Y5GaS4 (space group I4/m) by r²SCAN -> shear modulus of elasticity 55.9 GPa, tensile modulus 138 GPa, Poisson's ratio 0.23, density ρ 4.82 g/cc, bulk modulus (K) 85.6 GPa, A_U 0.83